{"compound": "Na3LiTi2O6", "space_group": "C2/m", "method": "DFT-HSE06", "static dielectric constant ε0": 27}
{"compound": "LiIn2PS2", "space_group": "I-4m2", "method": "r2SCAN+rVV10 with independent particles and r2SCAN+rVV10's gap", "high-frequency dielectric constant ε∞ in the independent-particle approximation": 6.55, "polarization-dependent absorption edge shift [eV]": 0.20}